We ran CCSD(T)//ωB97X-D3(BJ) on gaseous SnI (name: tin monoiodide) (remark: not checked against measurements; probably a little low, as the bonds to iodine come out too short) and found that its EA_vert is 1.34 eV and its vertical photodetachment energy of the anion is 1.55 eV.
We ran r2SCAN+rVV10 on monoclinic (P21/c) ZrO2 with N on 3.12% of the anion sites and H on 3.12% of the anion sites (stress-free, Zr32O60N2H2 cell) (remark: not checked against measurements) and found that its average high-frequency dielectric constant ε$_{∞}$ is 5.00.
We ran harmonic transition-state theory on rev-vdW-DF2 on the reaction Rh(cyclo[CCHCHCHCH])(CO)2* → Rh(CO)2* + cyclo[CCHCHCHCH]* on Si-terminated MnP-type RhSi(011) (axes b < a < c) (remark: this method missed its lab check on barriers) and found that its log₁₀ of the forward rate constant k$_{f}$ (s⁻¹) at 200 °C is 6.8, its log₁₀ of the forward rate constant k$_{f}$ (s⁻¹) at 300 °C is 7.9, its log₁₀ of the forward rate constant k$_{f}$ (s⁻¹) at 400 °C is 8.7 and its lg(k$_{rev}$/s⁻¹) at 300 °C, site-normalised, unit coverages is 4.7.
We ran harmonic transition-state theory on RPBE//rev-vdW-DF2 on the reaction Ir(Me-amd)(CO)* → Ir(Me-amd)* + CO* on Si-terminated IrSi(011) (axes b < a < c) (Me-amd: N,N'-dimethylacetamidinate) and found that its log₁₀ of the forward rate constant k$_{f}$ (s⁻¹) at 200 °C is -0.3, its log₁₀ of the forward rate constant k$_{f}$ (s⁻¹) at 300 °C is 2.0, its log₁₀ of the forward rate constant k$_{f}$ (s⁻¹) at 400 °C is 3.6 and its lg(k$_{rev}$/s⁻¹) at 300 °C, site-normalised, unit coverages is 7.9.
When a C atom (bonded to H, C and N; 2.6 Å above the adsorbate-free surface's top heavy atom) of intact adsorbed imidazole on hydroxylated monoclinic HfO$_{2}$($\bar{1}$11) surface (2.3 terminal OH/nm², 2.3 bridging OH/nm²) (coverage 0.76 per nm²) is calculated with r2SCAN+rVV10, the r(C-H) is 1.08 Å, the C-C bond distance is 1.36 Å and the r(C-N) is 1.38 Å.
We ran ωB97M-V//PBE0-D3(BJ) on the gas-phase reaction AlEt2Cl + NH3 → AlEt2(NH2) + HCl (remark: not checked against measurements) and found that its reaction enthalpy at 298 K is 73.4 kJ mol⁻¹, its reaction free energy at 298 K and 1 bar is 77 kJ mol⁻¹, its reaction free energy at 500 K and 1 bar is 78 kJ mol⁻¹ and its reaction free energy at 700 K and 1 bar is 79 kJ mol⁻¹.
When an O atom (bonded to 4 In at 2.09 to 2.34 Å) in amorphous form of In$_{2}$O$_{3}$ (defect-free, quenched sample 1) is calculated with HSE06 on r2SCAN geometries (remark: such values missed their lab check; a learned potential made the glass), the C_Q (e²qQ/h) of ¹⁷O is 1.72 MHz.
We ran r2SCAN+rVV10 on α-quartz SiO$_{2}$(0001) with 9.7 geminal silanols per nm², after replacing 0.7 OH per nm² by F (1.44 nm² cell) and found that its initial mean Bader charge of surface Si later bonded to 1 added F is 3.35 e, its ⟨q$_{Bader}$⟩ after modification, surface Si coordinated by 1 added F is 3.36 e, its mean Si–O back-bond length before modification, for back bonds that stay intact, surface Si bonded to 1 of the added F is 1.620 Å and its mean Si–O back-bond length after modification, intact back bonds of surface Si bonded to 1 added F is 1.610 Å.
When the reaction SiCl3* + H* → SiCl2* + HCl(g) (elimination from an adsorbed fragment; the group's Cl leaves with the other site's H, and its Si atom bonds to that site) at the two atoms of one dimer (Ge-SiCl3 and Ge-H) on otherwise H-passivated Si(001)-2×1 surface (2.36 nm² cell) is calculated with HSE06-D3(BJ)//r2SCAN+rVV10 (remark: not checked against measurements), the barrier height is 2.85 eV and the energy barrier of the reverse surface reaction, from adsorbed products is 0.94 eV.
We ran HSE06 on r2SCAN geometries on an O atom (bonded to 1 In and 2 Ga; to 3 Ga without the defect; 2.11 Å from the defect) at an O vacancy holding one H (charge +1; as H on metal; the missing O was bonded to 2 In and 1 Ga; nearest metals In at 1.8 Å, In at 2.0 Å, Ga at 2.8 Å, In at 3.6 Å and Ga at 3.7 Å) in amorphous indium-gallium oxide (1:1 In:Ga) (remark: such values missed their lab check; a learned potential made the glass; includes a lasting rearrangement of the glass) and found that its C_Q (e²qQ/h) of ¹⁷O is 5.71 MHz.
When C incorporated on the O sublattice in MgO (magnesium oxide) [Fm$\bar{3}$m] (charge -2, no free-carrier scattering, 1e20 defects/cm³) is calculated with r2SCAN + T-matrix and Boltzmann transport (remark: this method missed its lab check on dopants that give free carriers; the defect's scattering is probably a little low), the κ$_{L}$ at 200 K is 71.8 W/(m·K), the κ$_{L}$ at 400 K is 34.1 W/(m·K) and the κ$_{L}$ at 600 K is 22.1 W/(m·K).
When the reaction SiHF2* → SiHF* + F* on Si-terminated PtSi(011) (axes b < a < c) is calculated with r2SCAN+rVV10//rev-vdW-DF2 (remark: not checked against measurements), the energy of reaction with all species adsorbed separately is -0.21 eV.
We ran PBEsol + spin-orbit coupling + Landauer transport on B at the Σ3 (112) symmetric tilt boundary with a [1$\bar{1}$0] tilt axis in fcc iridium (interstitial, 5.52 solute atoms per nm²) (remark: the same calculation in r2SCAN missed its lab check on pure metals' clean boundaries; may not be converged) and found that its change in specific resistance relative to the clean grain boundary is -0.048 fΩ m², its ASR (area-specific resistance) is 0.553 fΩ m², its average reflection probability R is 51.3 % and its Landauer conductance per unit area is 0.9273 ×10¹⁵ S/m².
We ran RPBE//r2SCAN+rVV10 on a neutral Ga atom on Si's site in clean Si(001)-2×1 treated in a periodic cell of four dimers (1.18 nm² cell) (remark: r2SCAN+rVV10 missed its lab check; may include the trapping of the dopant's carrier) and found that its segregation energy to the 6th atomic layer from the 9th (negative = energetically favored) is -0.02 eV.
We ran r2SCAN+rVV10 on a ferroelectric Pca2_1 Hf$_{0.5}$Zr$_{0.5}$O$_{2}$(001) film sandwiched between Rh(110) electrodes under short-circuit conditions (8 cation planes thick, ordered alloy, fcc Rh strained to fit the film, abrupt single-domain model, polarization counted from cubic fluorite, polarized from bottom to top, with one O moved from the film's outermost layer into the electrode at the bottom interface, one per 79 Å², neutral cell, planes counted from the interface that the polarization points away from) (remark: not checked against measurements; the moved atom left the layer that it was put in) and found that its layer-resolved defect-induced band shift vs. E$_{F}$ (cation layer 1) is -0.13 eV, its layer-resolved defect-induced band shift vs. E$_{F}$ (cation layer 2) is -0.14 eV, its layer-resolved defect-induced band shift vs. E$_{F}$ (cation layer 3) is -0.13 eV, its layer-resolved defect-induced band shift vs. E$_{F}$ (cation layer 4) is -0.10 eV, its layer-resolved defect-induced band shift vs. E$_{F}$ (cation layer 5) is -0.08 eV and its layer-resolved defect-induced band shift vs. E$_{F}$ (cation layer 6) is -0.05 eV.
When the etch step (*NH)2(*O)Si(OH) + HCl(g) → (*NH)(*O)SiCl(OH) + *NH2 (HCl breaking the Si-N back bond) on amorphous Si$_{2}$N$_{2}$O with NH$_{2}$, OH and NH surface densities of 1.7, 3.4 and 3.4 nm⁻², respectively (at the Si that starts bonded to O at 1.62, O at 1.66, N at 1.70 and N at 1.73 Å, whose 1.73 Å bond breaks, 1.18 nm² cell) is calculated with rev-vdW-DF2//r2SCAN+rVV10 (remark: r2SCAN+rVV10 missed its lab check on barriers; a higher saddle may lie on the way; its edge-sharing tetrahedra may be unusually reactive; one patch of a glass that a learned potential made; one site of one small amorphous model; the saddle covers only a later part of the step; the saddle covers only part of the step; the surface is metastable, as it has a lower form), the backward activation energy E$_{a}$,b is 0.54 eV.
When an F atom (bonded to Al of the surface) of reacted SiF4 (split into F3Si (on Al, F and O) and F (on Al)) on non-crystalline Al$_{2}$O$_{3}$ carrying 7.2 fluorine atoms per nm² of surface (coverage 0.90 per nm²) is calculated with PBEsol ΔSCF on r2SCAN+rVV10 geometries (remark: its lab check passed, but had no case like this; one small patch, and a learned potential made the glass; the surface is metastable, as it has a lower form; other products may be lower), the F 1s binding energy (referenced to the vacuum level of the adsorbate-free surface, calibrated to one measured line) is 691.10 eV.
When the reaction Al(CH3)2* + RhCl3* → Al(CH3)2Cl* + RhCl2* on Al/Rh-terminated RhAl(110) is calculated with harmonic transition-state theory on RPBE//rev-vdW-DF2 (remark: close to its periodic image, so may depend on the cell's size; no saddle, as the path falls straight to the products), the lg(k$_{rev}$/s⁻¹) at 300 °C, site-normalised, unit coverages is 4.5.
We ran optB88-vdW//rev-vdW-DF2 on BHOH(ads) → BH(ads) + OH(ads) on Ru(0001) (remark: not checked against measurements; a bond is so stretched that an adsorbate may be little more than its pieces) and found that its energy of reaction with all species adsorbed separately is 0.87 eV.
We ran DFT-r2SCAN on the (001) surface of HfSi$_{2}$ (hafnium disilicide) [Cmcm] (C49 structure, axes c < a < b, 18.2 Å slab, relaxed in the 1×1 cell, cut between atomic planes 1.82 Å apart, with Hf and Si outermost on both sides) and found that its electron work function is 4.38 eV.
We ran r2SCAN+rVV10 on the reaction Cl(g) → Cl(surface) on molybdenum (110) surface with a half-monolayer (2×1) oxygen overlayer in threefold hollow sites, after adsorption of 10.7 chlorine atoms per square nanometer (1.12 nm² cell) (remark: this method missed its lab check; a rebuilt layer, which a real surface needn't reach) and found that its mean energy change of the reaction on going from zero to this coverage is -3.06 eV.
When the Σ51 (772)[1-10] symmetric tilt grain boundary in bcc Nb is calculated with RPBE (remark: not checked against measurements; may depend on the cell's size), the interfacial work of separation is 3.20 J/m2.
When the gas-phase reaction InF3(PMe3) → InF3 + PMe3 is calculated with a collision-limit estimate on r2SCAN-D4//PBE0-D3(BJ) (remark: not checked against measurements), the log10 of the upper limit to the high-pressure-limit rate constant (s⁻¹) at 200 °C is -0.6, the log10 of the upper limit to the high-pressure-limit rate constant (s⁻¹) at 300 °C is 2.5 and the log10 of the upper limit to the high-pressure-limit rate constant (s⁻¹) at 400 °C is 4.7.
We ran r2SCAN+rVV10 on Si$_{2}$H$_{6}$ on an initially clean, non-crystalline InGaZnO$_{4}$ surface (coverage 0.86 per nm², intact) (remark: one small patch, and a learned potential made the glass; at best metastable, as a reacted form is lower in r2SCAN+rVV10; some Bader basins are ill defined) and found that its adsorbate net charge from Bader analysis is 0.04 e.